Simulation summary

LAK predicts that PbSiGe₂ (R3m) (-3% uniaxial strain along [1-100]) has a density of states within about 0.2 eV of the Fermi level of 0.111 states/eV per atom.